Simulation summary

DFT (PBEsol) predicts that the band of the symmetric C-H stretch of CH3 bonded to C (mixed with the antisymmetric C-H stretch of CH3 bonded to O; 2 modes per cell) at the reacting site after the step N-H* + Hf(MeCp)2Me(OMe) → N-Hf(MeCp)2(OMe)* + CH4 on (0001)-oriented β-Si3N4 with 6.0 NH2 and 6.0 NH surface species per nm² (1.5 nm² cell) (remark: the product may have lower forms) has a mean length of the stretching bonds of 1.104 Å. DFT (PBEsol) predicts that the band of the symmetric Hf-C stretch of CH bonded to two C and Hf (mixed with the skeletal bend at N bonded to two C and Hf; skeletal bend at HfH bonded to five C, N and O; 2 modes per cell) at the reacting site after the step O-Hf(C5H5)(NMe2)2* → O-HfH(C5H5)(NMe2)* + MeN=CH2 (earlier: HfCp(NMe2)3 binds at O-H and loses NMe2 as HNMe2) on α-cristobalite SiO2(101) surface with 4.9 single silanol groups per nm² (1.6 nm² cell) (remark: the product may have lower forms) has a mean length of the stretching bonds of 2.455 Å. DFT (PBEsol) predicts that the band of the C-Si stretch of SiH bonded to C and two Cl (mixed with the skeletal bend at C bonded to four Si; one mode per cell) at the reacting site after the step SiH2Cl2(g) → SiHCl2* + H* (at the two atoms of one dimer (bare Si and bare C)) on clean 2×1-reconstructed Si(001) surface (2.4 nm² cell) (remark: the product may have lower forms) has a mean length of the stretching bonds of 1.858 Å. DFT (PBEsol) gives the band of the symmetric Mo-O stretch of O bonded to Mo (one mode per cell) at the reacting site after the step O-H* + MoO2Cl2 → O-MoO2Cl* + HCl on hydroxylated MgO(111), with 13.1 bridging OH per nm² (0.9 nm² cell) (remark: the product may have lower forms) a mean length of the stretching bonds of 1.710 Å.